DFT results

## PtIrTe3 in R-3m, no. 166
the Boltzmann equation for a metal (r2SCAN, scaled by Ziman's formula, with PBEsol's spin-orbit correction) results
r2SCAN Ziman electron-phonon resistivity at 77 K, SOC-corrected where applicable: 8.28 micro-ohm cm

## BaPt3Si in P4mm, no. 99
the Boltzmann equation for a metal (r2SCAN, scaled by Ziman's formula, with PBEsol's spin-orbit correction) results
r2SCAN Ziman electron-phonon resistivity at 77 K, SOC-corrected where applicable: 3.34 micro-ohm cm

## Hf2ZnC in Cmcm
the Boltzmann equation for a metal (r2SCAN, scaled by Ziman's formula, with PBEsol's spin-orbit correction) results
r2SCAN Ziman electron-phonon resistivity at 77 K, SOC-corrected where applicable: 5.27 micro-ohm cm

## Zr2GeTe in P6_3/mmc, no. 194, spin-orbit: if heavy
the Boltzmann equation for a metal (r2SCAN, scaled by Ziman's formula, with PBEsol's spin-orbit correction) results
r2SCAN Ziman electron-phonon resistivity at 77 K, SOC-corrected where applicable: 4.98 micro-ohm cm

## Heusler Au2HfIn
the Boltzmann equation for a metal (r2SCAN, scaled by Ziman's formula, with PBEsol's spin-orbit correction) results
r2SCAN Ziman electron-phonon resistivity at 77 K, SOC-corrected where applicable: 5.18 micro-ohm cm

## D03 Ta3W in Fm-3m, no. 225
the Boltzmann equation for a metal (r2SCAN, scaled by Ziman's formula, with PBEsol's spin-orbit correction) results
r2SCAN Ziman electron-phonon resistivity at 77 K, SOC-corrected where applicable: 1.86 micro-ohm cm

## ScHfGe4 in Amm2, no. 38
the Boltzmann equation for a metal (r2SCAN, scaled by Ziman's formula, with PBEsol's spin-orbit correction) results
r2SCAN Ziman electron-phonon resistivity at 77 K, SOC-corrected where applicable: 2.75 micro-ohm cm

## ZrSiPo in P4/nmm, no. 129, spin-orbit: if heavy
the Boltzmann equation for a metal (r2SCAN, scaled by Ziman's formula, with PBEsol's spin-orbit correction) results
r2SCAN Ziman electron-phonon resistivity at 77 K, SOC-corrected where applicable: 4.25 micro-ohm cm

## Zr2Be2Tl in Cmmm
the Boltzmann equation for a metal (r2SCAN, scaled by Ziman's formula, with PBEsol's spin-orbit correction) results
r2SCAN Ziman electron-phonon resistivity at 77 K, SOC-corrected where applicable: 4.95 micro-ohm cm

## Hf2NbC3 in P-3m1, no. 164
the Boltzmann equation for a metal (r2SCAN, scaled by Ziman's formula, with PBEsol's spin-orbit correction) results
r2SCAN Ziman electron-phonon resistivity at 77 K, SOC-corrected where applicable: 2.92 micro-ohm cm

## HfNb2C3 in P-3m1, no. 164
the Boltzmann equation for a metal (r2SCAN, scaled by Ziman's formula, with PBEsol's spin-orbit correction) results
r2SCAN Ziman electron-phonon resistivity at 77 K, SOC-corrected where applicable: 3.41 micro-ohm cm

## TlCu4S3 in P4/mmm
the Boltzmann equation for a metal (r2SCAN, scaled by Ziman's formula, with PBEsol's spin-orbit correction) results
r2SCAN Ziman electron-phonon resistivity at 77 K, SOC-corrected where applicable: 20.23 micro-ohm cm

## Sc3Te2Se2 in C2/m, no. 12
the Boltzmann equation for a metal (r2SCAN, scaled by Ziman's formula, with PBEsol's spin-orbit correction) results
r2SCAN Ziman electron-phonon resistivity at 77 K, SOC-corrected where applicable: 5.93 micro-ohm cm

## YTh3 in C2/m, no. 12
the Boltzmann equation for a metal (r2SCAN, scaled by Ziman's formula, with PBEsol's spin-orbit correction) results
r2SCAN Ziman electron-phonon resistivity at 77 K, SOC-corrected where applicable: 10.23 micro-ohm cm

## Lu5Pb3 in P6_3/mcm, no. 193
the Boltzmann equation for a metal (r2SCAN, scaled by Ziman's formula, with PBEsol's spin-orbit correction) results
r2SCAN Ziman electron-phonon resistivity at 77 K, SOC-corrected where applicable: 21.20 micro-ohm cm

## YHfZr2N4 in R3m, no. 160
the Boltzmann equation for a metal (r2SCAN, scaled by Ziman's formula, with PBEsol's spin-orbit correction) results
r2SCAN Ziman electron-phonon resistivity at 77 K, SOC-corrected where applicable: 1.80 micro-ohm cm